HSEsol run on AgAuNiSn in #156 finished: DOS near E_F (about ±0.2 eV) = 0.248 states/eV per atom, mean Fermi speed = 5.871 10⁵ m/s
vdW-DF-C09 run on Ti₂TaIr in #123 finished: DOS near E_F (about ±0.2 eV) = 0.901 states/eV per atom, mean Fermi speed = 3.566 10⁵ m/s
r2SCAN run on Y₂InGa₂As₅ in #107 finished: DOS near E_F (about ±0.2 eV) = 0.318 states/eV per atom
PBEsol run on CsCl-type PdAl, ε_biax = +1.6% in the (001) plane finished: DOS near E_F (about ±0.2 eV) = 0.320 states/eV per atom, mean Fermi speed = 10.35 10⁵ m/s
PBEsol run on Mg₃PtAu₂ in #123 finished: DOS near E_F (about ±0.2 eV) = 0.318 states/eV per atom, modulus of rigidity (Hill average) = 37.48 GPa, Hill-averaged Young's modulus = 100.5 GPa, elastic modulus C11 = 124.6 GPa, elastic modulus C12 = 97.88 GPa, elastic modulus C13 = 92.62 GPa
BEEF-vdW run on ordered Hf₀.₅Zr₁.₅NiGeSi in #8 (remark: doubtful: the average over energy may be far from the value at the Fermi level itself, and can even change the other way) finished: DOS near E_F (about ±0.2 eV) = 0.580 states/eV per atom
r2SCAN run on Hf₃PbO in #63, ε_biax = -3% in the (010) plane finished: DOS near E_F (about ±0.2 eV) = 0.484 states/eV per atom, mean in-plane stress σ_∥ (positive = tensile) = -5.260 GPa
optB86b-vdW run on SnHfMoS₆ in #156 finished: DOS near E_F (about ±0.2 eV) = 0.212 states/eV per atom
AM05 run on TiV₅C₄ in #83 finished: DOS near E_F (about ±0.2 eV) = 0.539 states/eV per atom
OFR2 run on SrAu₂GaAl in #119, in the unit cell of SrPt₂GaAl finished: DOS near E_F (about ±0.2 eV) = 0.468 states/eV per atom
r2SCAN run on Ti₄CrFe₃ in #123 finished: DOS near E_F (about ±0.2 eV) = 0.618 states/eV per atom
HSE06 run on Hf₃Mn₂Ag in #123, pressure: 5 GPa finished: DOS near E_F (about ±0.2 eV) = 0.374 states/eV per atom
rMS-RPBEl run on MgRh₆Pt in #12, pressure: 2.5 GPa finished: DOS near E_F (about ±0.2 eV) = 1.079 states/eV per atom
r2SCAN-L run on MoTlCl₆ in #225 finished: DOS near E_F (about ±0.2 eV) = 0.985 states/eV per atom, spin polarization ratio near the Fermi energy = 100 %, highest spin magnetic moment among all atomic sites = 0.905 μB
vdW-DF-cx run on IrSi in #59, in the unit cell of NiSi finished: DOS near E_F (about ±0.2 eV) = 0.717 states/eV per atom, mean Fermi speed = 3.608 10⁵ m/s
LDA run on MgCr₂Cl₆ in #12 finished: DOS near E_F (about ±0.2 eV) = 0.745 states/eV per atom, spin polarization ratio near the Fermi energy = 100 %, highest spin magnetic moment among all atomic sites = 3.667 μB